Calculated properties

- Cu2 K1 Se4 V1 (Ama2, No. 40): DD-RSH-CAM with spin-orbit coupling calculated excess of the least direct gap over the band gap by DD-RSH-CAM 0.02 eV
- Ca1 Nb2 O4 (Pbcm, No. 57): DD-RSH-CAM with spin-orbit coupling calculated excess of the least direct gap over the band gap by DD-RSH-CAM 0.25 eV
- Nb9O21(AsO4) (C2): DD-RSH-CAM with spin-orbit coupling calculated excess of the least direct gap over the band gap by DD-RSH-CAM 0.07 eV
- Ag1 In5 Te8 (P-42m, No. 111): DD-RSH-CAM with spin-orbit coupling calculated excess of the least direct gap over the band gap by DD-RSH-CAM 0.00 eV
- Cs2GeSe3 (C2/m): DD-RSH-CAM with spin-orbit coupling calculated excess of the least direct gap over the band gap by DD-RSH-CAM 0.10 eV
- Na1 Nb1 S2 (P63/mmc, No. 194): DD-RSH-CAM with spin-orbit coupling calculated excess of the least direct gap over the band gap by DD-RSH-CAM 0.63 eV
- O4 Sn1 W1 (Pnna, No. 52): DD-RSH-CAM with spin-orbit coupling calculated excess of the least direct gap over the band gap by DD-RSH-CAM 0.01 eV
- Li2C6N9H2Cl (P1, No. 1): DD-RSH-CAM calculated excess of the least direct gap over the band gap by DD-RSH-CAM 0.03 eV
- Be1 Hg3 Te4 (P-43m, No. 215): DD-RSH-CAM with spin-orbit coupling calculated excess of the least direct gap over the band gap by DD-RSH-CAM 0.00 eV
- cubic spinel CdIn2O4: DD-RSH-CAM with spin-orbit coupling calculated excess of the least direct gap over the band gap by DD-RSH-CAM 0.09 eV
- K2 S2 Se1 (Cmc21, No. 36): DD-RSH-CAM with spin-orbit coupling calculated excess of the least direct gap over the band gap by DD-RSH-CAM 0.00 eV
- Ca1 Mg2 P2 (P-3m1, No. 164): DD-RSH-CAM calculated excess of the least direct gap over the band gap by DD-RSH-CAM 1.05 eV
- Cd2 Cu1 Ga1 Te4 (I-4, No. 82): DD-RSH-CAM with spin-orbit coupling calculated excess of the least direct gap over the band gap by DD-RSH-CAM 0.00 eV
- Al1 La5 O13 Si2 (Pm, No. 6): DD-RSH-CAM with spin-orbit coupling calculated excess of the least direct gap over the band gap by DD-RSH-CAM 0.00 eV
- Al2 O11 Sn4 (P-1, No. 2): DD-RSH-CAM with spin-orbit coupling calculated excess of the least direct gap over the band gap by DD-RSH-CAM 0.28 eV
- Al3 Cu1 P2 Se2 (P-4m2, No. 115): DD-RSH-CAM with spin-orbit coupling calculated excess of the least direct gap over the band gap by DD-RSH-CAM 0.00 eV
- C3 Lu2 N6 (R-3c, No. 167): DD-RSH-CAM with spin-orbit coupling calculated excess of the least direct gap over the band gap by DD-RSH-CAM 0.13 eV
- Li1 O6 Ta1 Te1 (P-31c, No. 163): DD-RSH-CAM with spin-orbit coupling calculated excess of the least direct gap over the band gap by DD-RSH-CAM 0.13 eV
- Li3 Mo1 O4 (P-1, No. 2): DD-RSH-CAM with spin-orbit coupling calculated excess of the least direct gap over the band gap by DD-RSH-CAM 0.12 eV
- O6 Sr1 Te1 Ti1 (P312, No. 149): DD-RSH-CAM with spin-orbit coupling calculated excess of the least direct gap over the band gap by DD-RSH-CAM 0.19 eV
- chalcopyrite BeSnAs2: DD-RSH-CAM with spin-orbit coupling calculated excess of the least direct gap over the band gap by DD-RSH-CAM 0.18 eV